r²SCAN+rVV10 run on HCl on the bare cobalt (0001) surface, coverage 1.19 per nm², intact (remark: at best metastable, as a reacted form is lower in r2SCAN+rVV10) finished: net Bader charge on the adsorbate = 0.02 e, work function change on adsorption = -0.48 eV, magnitude of the adsorbate's Hirshfeld spin moment = 0.02 μB
r²SCAN run on cubic Si [Fd-3m], Ta interstitial at the 90° Shockley partial dislocation, Burgers vector 1/6⟨112⟩, line along ⟨110⟩, glide plane (111), core structure: glide set, with the double-period reconstruction, one defect per 15.4 Å of line (remark: not checked against measurements) finished: transition level above the bulk valence band (+1/0, at the core) = 0.24 eV, transition level above the bulk valence band (+2/+1, in the bulk) = 0.13 eV, transition level above the bulk valence band (+1/0, in the bulk) = 0.27 eV, transition level above the bulk valence band (0/-1, in the bulk) = 0.65 eV
transition-state theory on r²SCAN+rVV10 run on clean (100) surface of TiN, reaction [C2H5O]* + Ru(EtCp)2 → EtCp* + [C2H5O]Ru(EtCp) (Ru(EtCp)2 = bis(ethylcyclopentadienyl)ruthenium) at a full inhibitor layer of ethanol (bound by EtOH → C2H5O* + ½ H2; 6.7 per nm²), 1.78 nm² cell, gas at 10 Pa (remark: not checked against measurements; from a constrained structure, not a true saddle; the final products' energy is unknown; with estimated vibrations) finished: log10 of the net rate per site in s⁻¹, ignoring competing reactions (150 °C) = -96.3, log10 of the net rate per site in s⁻¹, ignoring competing reactions (250 °C) = -78.2, log10 of the net rate per site in s⁻¹, ignoring competing reactions (350 °C) = -65.8
HSE06 (partly with r²SCAN force constants) + T-matrix and Boltzmann transport run on 3C-SiC [F-43m], Ca on Si's site, charge +1, 3 unpaired electrons, no free-carrier scattering, 1e20 defects/cm³ (remark: the same calculation in r2SCAN missed its lab check on dopants that give free carriers; the defect's scattering is probably a little low; leaves out scattering by the defect's spin or reorientation; may not be converged in the phonon mesh; from a small supercell, whose images affect the defect strongly) finished: lattice thermal conductivity at 300 K (free paths limited by boundaries to 20 nm) = 29.4 W/(m K), lattice thermal conductivity at 300 K (free paths limited by boundaries to 100 nm) = 62.6 W/(m K), lattice thermal conductivity at 300 K (free paths limited by boundaries to 1000 nm) = 97.3 W/(m K)
transition-state theory on rev-vdW-DF2//r²SCAN+rVV10 run on pristine Pt(111), reaction Mo(NMe2)4 → C8H23MoN4* + H* (by C-H scission; Mo(NMe2)4 = tetrakis(dimethylamido)molybdenum), 1.07 nm² cell, gas at 10 Pa (remark: this method missed its lab check on sticking probabilities; with estimated vibrations) finished: Arrhenius activation energy of the reaction from the adsorbed state (250 °C) = 0.69 eV, log10 of the rate constant of the reaction from the adsorbed state in s⁻¹ (250 °C) = 7.4, log10 of the reverse rate constant in s⁻¹ (250 °C) = 5.8
RPBE//rev-vdW-DF2 run on CH2CCHC* dissociation into CH2C* and CHC* on Ir(111) finished: activation barrier from the adsorbed reactant = 1.47 eV
HSE06 + transition-state theory with r²SCAN prefactors run on H interstitial in amorphous In-Ga-Zn-O (In:Ga:Zn = 1:1:4), mean over sites (remark: a learned potential made the glass; not checked against measurements; in r2SCAN it would probably ionise first at some sites) finished: log10 of the lowest-barrier hop's rate per second (charge -1, H moves among the metals, at 100 °C) = 3.4, log10 of the lowest-barrier hop's rate per second (charge -1, H moves among the metals, at 250 °C) = 6.1, log10 of the lowest-barrier hop's rate per second (charge -1, H moves among the metals, at 400 °C) = 7.7
detailed balance with unit sticking on r²SCAN+rVV10//rev-vdW-DF2 run on Al(C2H5)F2/RhAl(110) with mixed Al/Rh termination (remark: the same calculation in rev-vdW-DF2 missed its lab check on binding energies) finished: log10 of the desorption rate constant in s⁻¹ (200 °C) = -4.7, log10 of the desorption rate constant in s⁻¹ (300 °C) = -0.7, log10 of the desorption rate constant in s⁻¹ (400 °C) = 2.0